Calculated properties

* C54 TiSi$_2$, +2.4% uniaxial strain along [100], other dimensions held: DFT-PBE N(E) within ~0.2 eV of E$_F$ 0.354 states/eV per atom